Simulation summary

Formula, Space group, Case, Method, Remark, Result
"Ge(111), with one H on each top Ge atom", -, "etch step (*Ge)3GeH + HBr(g) → (*Ge)2GeHBr + *GeH (HBr breaking the Ge-Ge back bond), 1.25 nm² cell", r2SCAN+rVV10, -, change in outward dipole moment per cell from the initial surface to the transition state -0.59 e Å; Hirshfeld charge of the reacting Br in the TS -0.29 e; Hirshfeld charge of the reacting H in the TS -0.04 e; change in outward dipole moment per cell from the initial surface to the adsorbed products -0.20 e Å
4H-SiC, P63mc, "vacancy of Si next to interstitial O, 4H polytype, charge +1, spin 1/2, on the hexagonal site of Si, about Cs symmetry, nucleus: Si with 4 C at 1.84 to 1.89 Å, 1.84 Å from the atom with the most spin, mean of 3 alike", DFT-HSE06, "a lower, rearranged state exists; the isotropic part lacks core polarization", ²⁹Si principal hyperfine coupling constant (smallest in magnitude) 31.0 MHz; intermediate-magnitude principal value of the ²⁹Si hyperfine tensor 31.3 MHz; largest-magnitude principal value of the ²⁹Si hyperfine tensor 33.4 MHz
clean (0001) surface of ruthenium, -, "reaction TiCl4 → TiCl3* + Cl* at a full inhibitor layer of acetylacetone (enol) (bound by Hacac → C5H7O2* + ½ H2; 2.5 per nm²), lateral cell area 1.57 nm², under 10 Pa of gas", transition-state theory on optB88-vdW//r2SCAN+rVV10, "not checked against measurements; from a constrained structure, not a true saddle; other bonds change too; the inhibitors move aside, over an unknown barrier; the top may be a constrained point on the way into the layer; with estimated vibrations", "log10 of the first-order rate constant for reaction of the adsorbed species, in s⁻¹, at 250 °C 8.6"
clean (110) surface of molybdenum, -, "Mo(C6H6)2 adsorbed on a full inhibitor layer of bis(dimethylamino)dimethylsilane (bound by SiMe2(NMe2)2 → SiC6H17N2* + ½ H2; 2.0 per nm²), less one molecule per cell,, 1.54 nm² supercell", transition-state theory on r2SCAN+rVV10, "not checked against measurements; a structure isn't fully relaxed; its electronic state is in doubt; the inhibitors move aside, over an unknown barrier; with estimated vibrations", "Arrhenius activation energy for molecular desorption (250 °C) 2.85 eV; log₁₀ of the Arrhenius prefactor for desorption of the intact molecule, in s⁻¹, at 250 °C 17.8; log10[k_des,mol (s⁻¹)] at 150 °C -16.2; log10[k_des,mol (s⁻¹)] at 250 °C -9.6; log10[k_des,mol (s⁻¹)] at 350 °C -5.3"
gas-phase dissociative ionization e⁻ + Fe(CO)3(CNMe) → Fe(CO)3 + CNMe⁺ + 2 e⁻, -, CNMe: methyl isocyanide, ωB97M-V//ωB97X-D3(BJ), not checked against measurements; a ground state's spin is unsure, thermochemical reaction threshold ΔE(0 K) 12.96 eV
hydroxylated α-Al2O3(0001) surface with 5.1 terminal and 5.1 bridging OH groups per nm², -, surface Al atom (bonded to 4 O; 1.7 Å below the surface's top heavy atom; one of 7 alike), HSE06 ΔSCF on r2SCAN+rVV10 geometries, "its calibration, in a metal, may not carry over", "Al 2p3/2 binding energy (referenced to the vacuum level, calibrated to one measured line) 79.43 eV"
a-SiO2 with a surface OH coverage of 4.1 per nm², -, "reaction O-H* + MoCl5 → O-MoCl4* + HCl at a full inhibitor layer of pinacolborane (bound by HBpin + H* → BC6H12O2* + H2; 2.8 per nm²), less one molecule per cell,, 1.45 nm² supercell", r2SCAN+rVV10, not checked against measurements; one patch of a glass that a learned potential made; the slab has a lower form, "ΔETS (vs. separated reactants) 0.29 eV; activation barrier relative to the adsorbed state 1.04 eV; transition-state energy difference between the inhibited and uninhibited surfaces (inhibited − uninhibited, each at its best site) 0.70 eV; ΔE, separated reactants → adsorbed products -0.07 eV; reaction energy including product desorption, relative to the separated reactants 0.35 eV"
tetragonal Hf0.5Zr0.5O2 in P42/nmc with Gd at 6.25% and Sc at 6.25% of the cation sites and O vacancies at 3.12% of the O sites for charge neutrality, -, "zero external stress, random alloy modelled by one Hf14Zr14Gd2Sc2O62 SQS", r2SCAN+rVV10, -, V/N_cation 33.39 Å³
an isolated pair of neutral Ne and In atoms, -, "lowest electronic state found, relative to the separate atoms", scalar-relativistic CCSD(T), not checked against measurements, E_int at R = 1.8 Å 2.898 eV; E_int at R = 2 Å 1.421 eV; E_int at R = 2.2 Å 0.720 eV; E_int at R = 2.4 Å 0.367 eV; E_int at R = 2.6 Å 0.183 eV; E_int at R = 2.8 Å 0.087 eV
CrB-type YGe, -, "crystal structure from r2SCAN, cell edges c, a, b in order of increasing length", HSE06 + Boltzmann transport with a constant mean free path, the same calculation in r2SCAN missed its lab check; so anisotropic that a polycrystal's value can lie far from the mean, nH(295 K) from the magnitude of the mean Hall coefficient 2.37 ×10²² cm⁻³; ratio of Hall mobility to mean free path (in nm) at 295 K 1.43 cm2/V·s
β-silicon nitride, "P63/m, hexagonal", "Si(N) center, charge +2, spin 1/2, on the N site with 3 Si at a mean 1.73 Å, about C1 symmetry, nucleus: Si with 1 N at 1.88 Å and 3 Si at 2.21 to 2.33 Å, part of the defect and with the most spin", DFT-HSE06, the isotropic part lacks core polarization, isotropic ²⁹Si hyperfine parameter A_iso 20.2 MHz; anisotropic ²⁹Si hyperfine constant b (A∥ = a + 2b) -59.0 MHz
gas-phase EI fragmentation SiBrI3 + e⁻ → [SiBrI2]⁺ + I + 2e⁻, -, -, B2GP-PLYP-D3(BJ)//ωB97X-D3(BJ), not checked against measurements, thermochemical reaction threshold ΔE(0 K) 10.13 eV